Calculations on the reaction CCHCH2CO* → CCHCHCO* + H* on Ru(0001) with rev-vdW-DF2 (remark: not checked against measurements) yield a reaction energy at infinite separation of the adsorbed species of -0.45 eV.